DFT results

Calculations on a Cl atom (in Cl3W; bonded to W) of the adsorbed product of the step WCl4* → WCl3* + Cl* (earlier: WCl5 dissociates at its bond to Cl) on adsorbate-free Rh(111) (surface coverage 1.01 nm⁻²) with r²SCAN+rVV10 (remark: the product may have lower forms) yield an internuclear distance of the chlorine-tungsten bond of 2.31 Å and a z coordinate relative to the highest non-hydrogen atom of the slab without adsorbate of 3.8 Å.